Within DFT-r2SCAN, the V_O⁰ defect in double perovskite barium magnesium tungstate (Fm3̄m) (30-atom supercell, referenced to the pure elements) (remark: doubtful: it includes the strain energy of another functional's geometry) is found to have a formation enthalpy of 6.67 eV.
The V_Ge⁰ defect (site 2 of 3) in ordered Ge₀.₈₇₅Si₀.₁₂₅ (R3) (32-atom cell, Si-rich growth conditions) was studied in DFT-PBEsol (remark: doubtful: it includes the strain energy of another functional's geometry), where its formation enthalpy equals 0.83 eV.
Within SevenNet-0+D3(BJ) (machine-learned potential), the Liᵢ⁰ defect in strontium sulfite (P2₁/m) (30-atom supercell, referenced to the pure elements) is found to have a formation enthalpy of -0.89 eV.
Within DFT (LDA), the Hg_Se⁰ defect in CdHgSeTe (P3m1) (36-atom supercell, referenced to the pure elements) (remark: doubtful: it includes the strain energy of another functional's geometry) is found to have a formation enthalpy of 3.39 eV.
Within DFT-PBEsol, a neutral P vacancy (site 2 of 6) in GaAlP2 (Cm) (36-atom cell, from the pure elements) is found to have a formation enthalpy of 3.49 eV.
Within DFT-PBE, a neutral F vacancy (site 2 of 4) in AlF3 (Cmcm) (24-atom cell, F-rich) is found to have a formation enthalpy of 6.65 eV.
The Se_S⁰ defect in ordered MgS₀.₅Se₀.₅ (R3̄m) (28-atom supercell, referenced to the pure elements) was studied in PET-OMat-S (machine-learned potential), where its formation enthalpy equals 0.40 eV.
The V_S⁰ defect in PbSSeSn (Pmm2) (32-atom supercell, referenced to the pure elements) was studied in DFT-r2SCAN, where its formation enthalpy equals 1.67 eV.
Within DFT-PBE, the Siᵢ⁰ defect in ordered Si₀.₅Ge₀.₅ (Cm) (36-atom cell, Ge-rich growth conditions) is found to have a formation enthalpy of 3.48 eV.
A neutral Pt vacancy (site 2 of 3) in Pt3Zn3Al2 (Pm) (32-atom cell, from the pure elements) was studied in r2SCAN+SOC (remark: doubtful: it includes the strain energy of another functional's geometry), where its formation enthalpy equals 1.58 eV.
Within DFT-r2SCAN, the As_Sb⁰ defect (site 3 of 4) in AlAsGaSb (Pm) (32-atom supercell, referenced to the pure elements) (remark: doubtful: it includes the strain energy of another functional's geometry) is found to have a formation enthalpy of -0.43 eV.
Within DFT-PBEsol, the Ta_Si⁰ defect in C₂SiTa (P6₃mc) (32-atom supercell, referenced to the pure elements) is found to have a formation enthalpy of 0.41 eV.
Within DFT-PBE, the V_Ti⁰ defect in titanium niobium aluminum carbide TiNbAlC (P3̄m1) (32-atom supercell, referenced to the pure elements) is found to have a formation enthalpy of 5.66 eV.
The V_O⁰ defect (next to 1 Hf and 2 Sn) in hafnium tin oxide HfSnO₄ (Cmmm) (biaxially strained by +1.6% in the (100) plane (tetragonal {110}), cell of 24 atoms, relative to the elemental phases) was studied in MACE-MPA-0 (machine-learned potential), where its formation enthalpy equals 4.51 eV.
The V_F⁰ defect in cesium hexafluorohafnate (P3̄) (27-atom supercell, referenced to the pure elements) was studied in SevenNet-l3i5+D3(BJ) (machine-learned potential), where its formation enthalpy equals 5.63 eV.
The V_S⁰ defect in a sheet of ordered InSe₀.₅S₀.₅ (36-atom supercell, referenced to the pure elements) was studied in DFT (LDA), where its formation enthalpy equals 2.62 eV.
Within DFT-PBEsol, the Oᵢ⁰ defect in sodium antimonide NaSb (P2₁/c) (32-atom cell, Sb-rich growth conditions) is found to have a formation enthalpy of -2.17 eV.
The Hᵢ⁰ defect in ordered W₀.₅Mo₀.₅Te₂ (P6̄m2) (24-atom supercell, referenced to the pure elements) was studied in PBE+D3(BJ), where its formation enthalpy equals 0.52 eV.
The V_O⁰ defect (site 2 of 4) in ordered Hf₀.₅Zr₀.₅O₂ (Pc) (24-atom supercell, referenced to the pure elements) was studied in MACE-MPA-0 (machine-learned potential), where its formation enthalpy equals 6.18 eV.
Within optB88-vdW, the W_Mo⁰ defect (site 1 of 2) in Mo₃S₆Se₂W (P6̄m2) (36-atom supercell, referenced to the pure elements) (remark: doubtful: it includes the strain energy of another functional's geometry) is found to have a formation enthalpy of 0.02 eV.
The Va_Se⁰ defect (next to 3 V) in vanadium tantalum selenide VTaSe₄ (P6̄m2) (referenced to the elemental phases, 24 atoms per supercell, biaxial ε∥ = -0.8% in (0001)) was studied in PET-OMat-S (machine-learned potential) (remark: doubtful: it includes the strain energy of another functional's geometry), where its formation enthalpy equals 1.74 eV.
The Te_Zn⁰ defect in cadmium zinc telluride Cd₂ZnTe₃ (I4̄m2) (30-atom supercell, referenced to the pure elements) was studied in DFT-PBEsol, where its formation enthalpy equals 2.12 eV.
Within PET-OMat-S+D3(BJ) (machine-learned potential), the V_Na⁰ defect in Ag₂NaS₄Sb (I4̄2m) (32-atom supercell, referenced to the pure elements) (remark: doubtful: it relaxed to a cell whose proportions differ from the given one's by over 8%) is found to have a formation enthalpy of 2.82 eV.
Within SevenNet-0 (machine-learned potential), the P_Al⁰ defect (site 3 of 4) in Al₄As₃In₂P₃ (Cm) (36-atom supercell, referenced to the pure elements) is found to have a formation enthalpy of 1.53 eV.
Within MACE-MPA-0 (machine-learned potential), the V_Sc⁰ defect (site 2 of 2) in scandium lead tin oxide Sc₂PbSnO₆ (R3) (30-atom supercell, referenced to the pure elements) is found to have a formation enthalpy of 9.28 eV.
The Al_Ga⁰ defect (site 4 of 4) in indium gallium aluminum arsenide In₃Ga₄AlAs₈ (Pm) (32-atom supercell, referenced to the pure elements) was studied in TPSS (remark: doubtful: it includes the strain energy of another functional's geometry), where its formation enthalpy equals -0.30 eV.
Within DFT-PBEsol, the V_Ga⁰ defect (next to 4 P) in Ga₄In₂P₃Sb₃ (Pmm2) (24-atom supercell, referenced to the pure elements) is found to have a formation enthalpy of 3.16 eV.
A neutral Al vacancy in InAlPAs (P3m1) (36-atom cell, from the pure elements) was studied in optB86b-vdW (remark: doubtful: it includes the strain energy of another functional's geometry), where its formation enthalpy equals 3.67 eV.
Within DFT-PBE, the V_Cu⁰ defect (next to 9 Cu and 3 P) in copper(I) phosphide (P3̄c1) (24-atom cell, P-rich growth conditions) is found to have a formation enthalpy of -0.11 eV.
The V_Si⁰ defect (site 3 of 3) in ordered Ge₁.₅Si₁.₅N₄ (Pm) (28-atom supercell, referenced to the pure elements) was studied in revPBE+D3(BJ) (remark: doubtful: it includes the strain energy of another functional's geometry), where its formation enthalpy equals 11.20 eV.
Within DFT-PBE, the V_W⁰ defect in hafnium tungsten carbide Hf₃WC₄ (R3̄m) (32-atom supercell, referenced to the pure elements) is found to have a formation enthalpy of 4.40 eV.
The V_Mo⁰ defect (site 4 of 4) in ordered MoS₀.₂₅Se₁.₇₅ (P3m1) (36-atom supercell, referenced to the pure elements) was studied in DFT (LDA) (remark: doubtful: it includes the strain energy of another functional's geometry), where its formation enthalpy equals 5.68 eV.